Crystal  Space group  Theory  Excess enthalpy over a mechanical mixture of P2/m ZrTiSe$_4$ and P2/m ZrTiS$_4$ [meV atom⁻¹]
Zr2Ti2Se5S3  Cm  rev-vdW-DF2  -3.957